Sc₄SeS₂ (space group R3̄m) / r²SCAN / interband ε2 (0.5 eV) 81 / interband ε2 (0.75 eV) 65 / interband ε2 (1 eV) 30 / interband ε2 (1.25 eV) 16 / interband ε2 (1.5 eV) 21 / interband ε2 (2 eV) 8.2
NaAlMo2O8 (space group P-3m1) / r²SCAN / electron density of states mass 12 m_e / effective density of conduction states at 300 K 1.1e+21 per cm³ / distance to the next conduction band 0.00 eV / hole mass 2.9 m_e / hole density of states mass 4.7 m_e / effective density of valence states at 300 K 2.5e+20 per cm³
Zn₄InGaO₇ (space group P6₃/mmc) / r2SCAN shifted to the HSE06 gap / onset of direct absorption at 1 per μm 2.84 eV / calculated onset above band gap 0.05 eV / onset of direct absorption at 10 per μm 4.13 eV / direct absorption at 589 nm 0.00 per μm / efficiency of an ideal solar cell 0.5 μm thick by direct absorption 6.3 %
Cu₃ZnF₈ (space group Cm) / r2SCAN+U / largest spin moment within a sphere 0.81 μB
Sc₆GeTe₃S₂ (space group C2/m) / r²SCAN / states at Fermi level with spin-orbit coupling 0.49 per eV per atom
Ba3Si2N4 (space group Imma) / HSE06 / calculated band gap 0.00 eV
Rb₄BiNp₃S₈ (space group R3̄m) / r2SCAN+rVV10 shifted to the HSE06 gap / calculated onset above band gap 0.04 eV / onset of direct absorption at 10 per μm 1.91 eV / direct absorption at 589 nm 17 per μm / efficiency of an ideal solar cell 0.5 μm thick by direct absorption 28.9 %
NaSnSbTe₃ (space group P3m1) / r2SCAN+rVV10 / mean Bader basin volume (Na) 10.3 Å³ / mean Bader basin volume (Sn) 25.7 Å³ / mean Bader basin volume (Sb) 25.6 Å³ / mean Bader basin volume (Te) 42.4 Å³
LaMgAu₂Ga (space group I4̄m2) / r²SCAN / quadrupole coupling size (Mg) 4.62 MHz / highest NQR line (Mg) 1.39 MHz / field gradient Vzz (Ga) -2.84 ×10²¹ V/m² / field gradient's asymmetry (Ga) 0.00 / quadrupole coupling size (Ga) 11.7 MHz / highest NQR line (Ga) 5.86 MHz
Mg2MnIrO6 (space group R3) / r2SCAN+U / log moment slope with log volume 2.75 / hydrostatic bulk modulus 150 GPa
Mg₄Ag₃Sn (space group R3̄m) / r²SCAN / states at Fermi level with spin-orbit coupling 0.29 per eV per atom
KCoMnCl₆ (space group P1) / r2SCAN+U+rVV10 shifted to the HSE06 gap / calculated onset above band gap 0.35 eV / onset of direct absorption at 10 per μm 2.18 eV / direct absorption at 589 nm 0.090 per μm / efficiency of an ideal solar cell 0.5 μm thick by direct absorption 19.2 %